First-principles data

SevenNet-0 (machine-learned potential) predicts that tetragonal VCr5Si2 (No. 115) has a volume of 12 Å³ per atom.
rSCAN gives a neutral S-on-Te antisite (site 4 of 5) in Sb4STe5 (P1) (30-atom cell, from the pure elements) (remark: doubtful: it includes the strain energy of another functional's geometry) a formation energy of -0.2 eV.
revPBE+D3 gives glaserite K3NaS2O8 a computed band gap of 5.9 eV.
DFT (PBEsol) gives a (010) slab of monoclinic CdPbO2 (No. 11) (8.0-Å-thick slab) a mean distance to the nearest neighbour of 2.118 Å, a distance between the film's outermost nuclei of 5.687 Å and a shortest distance between two atoms of 2.021 Å.